Calculated properties

Formula; Space group; Theory; Formation enthalpy [eV per atom]
Cs2Pt3Pb5; R-3m; GGA-PBE; -0.2
CdBeSiSe4; I-4; r2SCAN+rVV10; -0.6
Ti4NbTe4; I4/m; r²SCAN; -0.8
TlBiO2; P2/c; r²SCAN; -1.1